Simulation summary

Within DFT-r2SCAN, ZrIrSn(10-10) (P-62m, hexagonal) (outermost layer Zr, subsurface Ir) is found to have a Zr surface-atom displacement along the outward normal, referenced to the slab center of -0.26 Å.

Within r2SCAN+rVV10, NdScSb(001) (I4/mmm, tetragonal) (outermost layer Nd, subsurface Sb) is found to have a mean tensile surface stress (τ_11 + τ_22)/2 of 0.4 N/m.

orthorhombic molybdenum digermanide(102) (outermost layer Ge, subsurface Ge and Ge) was studied in DFT-r2SCAN, where its surface energy equals 1.6 J m⁻².

CaMg2As2(10-12) (P-3m1, trigonal) (outermost layer As, subsurface Mg) was studied in DFT-r2SCAN, where its surface energy equals 0.8 J m⁻².

Within r2SCAN with HSE06 band edges, C on O's site in LaOS (Cmce) (remark: further charges may be stable) is found to have a (0/-) defect level above the top of the valence band of 0.79 eV, a (0/-) defect level below the bottom of the conduction band of 1.71 eV, a (-/2-) defect level above the top of the valence band of 1.40 eV and a (-/2-) defect level below the bottom of the conduction band of 1.10 eV.

Within DFT-r2SCAN, Ga2Ge2O7(001) (P21/c, monoclinic) (outermost layer a half layer of O, subsurface O, from the bulk band edges) is found to have a valence band maximum below the vacuum level of 9.0 eV.

Within r2SCAN+rVV10 with HSE06 band edges, the point defect Li_Mg in Mg2Cd2TeSe3 (C2, monoclinic) (remark: further charges may be stable) is found to have a number of unpaired electrons per defect of charge 0 of 1 and a number of unpaired electrons per defect of charge -1 of 0.00.

The (011) surface of C8H6Br2Cl2CuN4 (P21/c) (ending in Cl over N, half a plane of C2H2, C, Cl and C, from the bulk band edges) was studied in r2SCAN+rVV10, where its conduction band minimum below the vacuum level equals 4.9 eV.

Within r2SCAN+rVV10 with HSE06 band edges, the point defect O_Cl in actinium(III) chloride (AcCl3) (P63/m, hexagonal) is found to have a ZPL energy for electron capture by the 0 charge state of 4.67 eV, an E_rel (e⁻ capture at q = 0) of 1.71 eV, an average phonon energy for electron capture in charge state 0 of 20 meV, a lower limit on the Huang–Rhys factor for electron capture by a center of charge 0 of 85.5, a classical CC-diagram barrier to nonradiative electron trapping by a defect of charge 0 of 1.28 eV and a luminescence band maximum for radiative capture of an electron by the defect with charge 0 of 2.96 eV.

Within DFT-r2SCAN, the (010) surface of CaSnO3 (Pnma) (ending in O over Sn, from the bulk band edges) is found to have a conduction band minimum below the vacuum level of 3.5 eV.

Within r2SCAN+rVV10, the (13-3) surface of Zn3Te2Se (Cc) (ending in half a plane of Zn over Zn4Te4Se2 and, on the other side, ending in half a plane of Zn over Zn) is found to have an averaged surface energy E_surf of 0.55 J m⁻², a filled surface-state level above E_v of 0.35 eV, an offset of the empty surface band minimum below the bulk CBM of 0.50 eV and an average isotropic surface stress (positive = tensile) of 0.4 N/m.

Within r2SCAN with HSE06 band edges, the point defect Va_Hf in perovskite calcium hafnium sulfide (under the most favorable growth conditions for the defect) (remark: further charges may be stable) is found to have a formation energy at the VBM for charge state +4 of 1.04 eV, a formation energy at the VBM for charge state +3 of 1.34 eV, a formation energy at the VBM for charge state +2 of 1.47 eV, a formation energy at the VBM for charge state +1 of 2.36 eV, a formation energy at the VBM for charge state 0 of 2.51 eV and a formation energy at the VBM for charge state -1 of 4.20 eV.

The (100) surface of VP2 (C2/m) (ending in P over P and V) was studied in DFT-r2SCAN, where its E_vac − E_F equals 4.8 eV.

BaGa2As2(121) (P21/c, monoclinic) (outermost layer Ga, subsurface Ga and BaGaAs) was studied in r2SCAN+rVV10, where its Ga surface-atom displacement along the outward normal, referenced to the slab center equals -0.56 Å.

F on Te's site in Cd4Te3Se (P-43m) was studied in DFT-HSE06, where its (+/0) defect level above the top of the valence band equals 1.43 eV and its (+/0) defect level below the bottom of the conduction band equals 0.01 eV.

Within r2SCAN with HSE06 band edges, the point defect Va_O in smithsonite (zinc(II) carbonate) (under the most favorable growth conditions for the defect) is found to have a formation energy at the VBM for charge state +2 of -2.12 eV, a formation energy at the VBM for charge state +1 of 0.14 eV, a formation energy at the VBM for charge state 0 of 2.60 eV, a formation energy at the VBM for charge state -1 of 7.45 eV and a formation energy at the VBM for charge state -2 of 12.89 eV.